According to HSE06, P replacing O (P_O) in InGaZnO4 (indium gallium zinc oxide) (P2/m) (Ga and Zn ordered in rows, charge 0, spin 1/2, on the O site with 2 Ga and 2 Zn at a mean 2.03 Å, about Cs symmetry, nucleus: O with 1 Zn at 1.97 Å and 3 In at 2.15 to 2.17 Å, 3.03 Å from the atom with the most spin) (remark: this charge is never the stable one) has an integrated p spin density inside the atomic PAW sphere of 0.035 electrons.
At the transition-state theory on HSE06-D3(BJ)//r²SCAN+rVV10 level, the reaction O-H* + TiCl4 → O-TiCl3* + HCl at a full inhibitor layer of acetic acid (bound by AcOH + OH* → C2H3O2* + H2O; 3.4 per nm²), less one molecule per cell, on OH-terminated amorphous SiO2 (4.1 OH nm⁻²) (cell footprint 1.45 nm², gas pressure set to 10 Pa) (remark: not checked against measurements; one patch of a glass that a learned potential made; the slab has a lower form; with estimated vibrations) shows an activation energy of the reaction from the adsorbed state, from the local Arrhenius slope at 250 °C of 0.89 eV, a log10 k_fwd (k_fwd in s⁻¹, adsorbed reactant) at 250 °C of 4.5, a log kb (base 10, backward reaction, s⁻¹) at 250 °C of 6.1, an Arrhenius activation energy for product desorption into the gas phase at 250 °C of 0.38 eV, a log10 k in s⁻¹ for the product desorption step at 250 °C of 11.5 and a log10 of the reactive sticking coefficient at 250 °C of -4.2.